Calculated properties

monoclinic LaRh9Sc2 (C2/m), nickel-for-rhodium substitution (Ni_Rh) (12-fold site), 1/27 substitution | PBEsol | density of states within about 0.4 eV of the Fermi level: 1.012 states/eV per atom